DFT results

- ordered In$_{0.4}$Ga$_{0.6}$As$_{0.6}$Sb$_{0.4}$ in R3m, no. 160: PET-OMat-S (machine-learned potential) bulk elastic modulus 46 GPa
- CaBeZn$_{2}$O$_{4}$ in I-42m, no. 121: PBE0 bulk elastic modulus 108 GPa
- Ti3Se3S2Te in P1: rVV10 bulk elastic modulus 35 GPa
- HgInSe in P-6m2, no. 187: MACE-MPA-0 (machine-learned potential) bulk elastic modulus 15 GPa